Compound, Space group, Case, Functional, Remark, Result, measured
GeSi3O8, P321, P321 order with 50% unlike pairs, DFT-PBE, -, energy relative to the P3 order 0.031 meV/atom, -
MgZnO2, P-6m2, -1.5% biaxial strain in the (10-10) plane, DFT-PBEsol, -, lowest optical phonon at the zone centre (negative if imaginary) 197.0 cm⁻¹; mean electronic relative permittivity 3.892; long-wavelength refractive index (mean over directions) 1.973, -
Au2InSnSb2, R3m, uniaxial strain ε = +1.5% along [0001], r2SCAN+rVV10, -, density of states within about 0.2 eV of the Fermi level 0.439 states/eV per atom, -
LiAuS2, Pnnm, -, DFT-PBEsol, -, transverse speed of sound in a polycrystal 1.340 km/s; elastic Debye temperature 169.3 K, -
GeSc2SeTe3, Imm2, -, AM05, -, volume 27 Å³/atom, -
LiCuGa2S4, C2, -, MS2, -, computed band gap 2.0 eV, -
PtPdSe2S2, P21/c, +1.6% biaxial strain in the (001) plane, DFT-PBEsol, -, longest distance from Pd to its first shell of neighbours 2.423 Å; strain normal to the (001) plane -0.401 %, -
Ga2SeS, -, isolated sheet, PBE0@PBE, -, computed smallest direct gap 3.680 eV, -
NaLiLa2Hf4O12, P1, -, DFT-r2SCAN, -, lattice constant a 5.635 Å; lattice constant b 5.714 Å; lattice constant c 8.076 Å; density 7.752 g/cm³; mean distance to the nearest neighbour 2.112 Å, -
NaBeAs, F-43m, -, AM05, -, formation energy 0.0 eV/atom, -
B2 LaHg, -, "+3% biaxial strain parallel to (001), zero out-of-plane strain", DFT-PBEsol, -, "density of states within about 0.2 eV of the Fermi level 1.455 states/eV per atom; mean Fermi velocity 3.113 10⁵ m/s; energy relative to the unstrained cell 18.18 meV/atom; mean in-plane stress, positive in tension 3.235 GPa", -
NaLaPt10, P6/mmm, -, PET-OMat-S (machine-learned potential), -, bulk modulus 165 GPa, -
Ti2N2O, Cc, -, DFT-PBEsol, -, computed band gap 1.4 eV, -
SnZrO3, R3m, -, DFT-r2SCAN, -, static dielectric constant 23, -
Co3CuIn2, P-6m2, at 12 GPa, DFT-PBEsol, -, density of states within about 0.2 eV of the Fermi level 1.429 states/eV per atom; spin polarisation near the Fermi level -69.86 %; largest spin moment on one atom 1.177 μB, -
LuYN2, P4/mmm, -, MACE-MPA-0 (machine-learned potential), -, formation energy -1.8 eV/atom, -
Cd5S4Te, R3m, -, Stillinger-Weber (force field), -, bulk modulus 58 GPa, -
CdZnTe2, R3m, under 0.5 GPa, DFT-PBEsol, -, computed band gap 0.8 eV, -
TaNbVN3, P3m1, uniaxial strain ε = +3% along [0001], PET-OMat-S (machine-learned potential), -, volume 10 Å³/atom, -
BaCu2As2, I4/mmm, -, DFT-r2SCAN, -, density of states at the Fermi level 0.480 states/eV per atom, -
TiCrCN, P4/mmm, -, DFT-PBE, not the ground state, magnetic moment 0.6 μB/atom, -
MgNi2O3, P-3m1, -, WC, doubtful: it includes the strain energy of another functional's geometry, formation energy -1.3 eV/atom, -
GeSiO4, I-4, under biaxial strain of -3% in the (001) plane, rSCAN, doubtful: it includes the strain energy of another functional's geometry, energy relative to the unstrained cell 3.979 meV/atom, -
zinc germanium arsenide, P-4m2, -, DFT (LDA), -, formation energy -0.1 eV/atom, ZnGeAs2 (I-42d): formation enthalpy = -73.2 kJ/mol
Lu2GaAlO6, Cm, -, vdW-DF-cx, -, electron effective mass 0.35 m_e, -
Nb2O5, Pmmn, -, HSE06@PBE, -, computed smallest direct gap 4.789 eV, "Nb2O5 (orthorhombic, Pbam): band gap = 3.5 eV"
In4AlBN6, P3m1, at 8 GPa, HSE06@PBE, -, computed band gap 1.2 eV, -
Mg5In, P-62m, -, PET-MAD-S 1.6 (machine-learned potential), -, volume 23 Å³/atom, -
CdZn2In2O6, R3m, -, SevenNet-l3i5 (machine-learned potential), -, elastic constant C44 32.81 GPa; Poisson's ratio (Hill average) 0.368; longitudinal speed of sound in a polycrystal 5.336 km/s; transverse speed of sound in a polycrystal 2.438 km/s; elastic Debye temperature 339.2 K, -
CePd2Ga2, P4/nmm, under biaxial strain of +1.5% in the (110) plane, DFT-PBEsol, -, volume 19 Å³/atom, -
Al2SeS, Pmn21, -, HSE06@PBE, -, computed smallest direct gap 2.566 eV, -
HfZrSe4, -, "sheet, +3% uniaxial strain along a shortest lattice vector, other dimensions held", CHGNet 0.3.0+D3(BJ) (machine-learned potential), -, "energy relative to the unstrained cell 2.777 meV/atom; uniaxial stress, positive in tension 0.752 N/m", -